Calculated properties

PBEsol on r2SCAN geometries predicts that the recoil ejection of Cl from the surface of Cl-modified (100) Si (2×1 reconstruction, starting termination of one H per dimer atom, 1.7 Cl-for-H substitutions per nm²) (kick along the outward normal to the Cl atom, which has 1 Cl-Si bond to the surface and is outermost, 1.18 nm² cell at 0 K) (remark: the same calculation in r2SCAN missed its lab check on differences between elements' cohesive energies) has a frozen-atom removal energy (to take neutral Cl far away with every atom frozen) of 4.40 eV.

r²SCAN predicts that the recoil ejection of Cl from the surface of SiO₂(101) (α-cristobalite) with a surface Cl density of 4.9 nm⁻² (kick along the outward normal to the Cl atom, which has 1 Cl-Si bond to the surface and is outermost, 1.63 nm² cell at 0 K) (remark: not checked against measurements) has a frozen-atom removal energy (to take neutral Cl far away with every atom frozen) of 5.02 eV.

RPBE on r2SCAN geometries gives the recoil ejection of Si from the surface of bare Si0.5Ge0.5(100), with buckled dimers (p(2×2)) (kick along the outward normal to the Si atom, which has 3 Si-Ge bonds to the surface and lies 0.88 Å below the highest atom, 1.22 nm² cell at 0 K) (remark: not checked against measurements) a frozen-atom removal energy (to take neutral Si far away with every atom frozen) of 5.18 eV.